r2SCAN meta-GGA predicts that the asymmetric 55° (-11 7 4 1)/(-3 4 -1 -6) grain boundary in hcp Ru has an area-normalised excess volume of 0.30 Å and a shortest Ru–Ru interatomic distance of 2.38 Å.

r2SCAN meta-GGA predicts that the a fault with a vector of about [0.66 -0.34 0.19], which began as the Al-rich antiphase boundary on (1 1 1) with displacement vector 1/2[1 -1 1] in CsCl-type RhAl (remark: it slid to another displacement vector as it relaxed) has an excess volume per area (against the perfect crystal with as many atoms) of 0.39 Å, a shortest Al–Al interatomic distance of 2.58 Å, a nearest-neighbor Al-Rh distance (shortest) of 2.48 Å and a shortest Rh–Rh interatomic distance of 2.97 Å.

r2SCAN meta-GGA predicts that the complex stacking fault on (1 1 1) with displacement vector 1/6[1 1 -2] in L12 Al3Li has an area-normalised excess volume of 0.02 Å, a shortest Li–Li interatomic distance of 2.86 Å, a nearest-neighbor Li-Al distance (shortest) of 2.80 Å and a shortest Al–Al interatomic distance of 2.80 Å.

r2SCAN meta-GGA gives the asymmetric [110] tilt grain boundary in fcc Cu with misorientation angle 45.0° and boundary planes (-2 2 7)/(-5 5 3) (remark: a lower structure may exist; may depend on the cell's size) an area-normalised excess volume of 0.19 Å and a shortest Cu–Cu interatomic distance of 2.32 Å.

r2SCAN meta-GGA gives the asymmetric 34.3° tilt grain boundary about [110], (-6 6 5)/(1 -1 -3) in CsCl-type RuAl an area-normalised excess volume of 0.37 Å, a shortest Al–Al interatomic distance of 2.47 Å, a nearest-neighbor Al-Ru distance (shortest) of 2.31 Å and a shortest Ru–Ru interatomic distance of 2.36 Å.

r2SCAN meta-GGA predicts that the asymmetric 27.8° grain boundary (2 -8 7)/(-10 4 1) (Σ13) in L12 Al3Lu (remark: a lower structure may exist) has an area-normalised excess volume of 0.38 Å, a shortest Al–Al interatomic distance of 2.54 Å, a nearest-neighbor Al-Lu distance (shortest) of 2.80 Å and a shortest Lu–Lu interatomic distance of 3.15 Å.

r2SCAN meta-GGA predicts that the asymmetric 21.8° grain boundary (1 -5 3)/(1 -17 5) (Σ21) in fcc Rh has an area-normalised excess volume of 0.23 Å and a shortest Rh–Rh interatomic distance of 2.41 Å.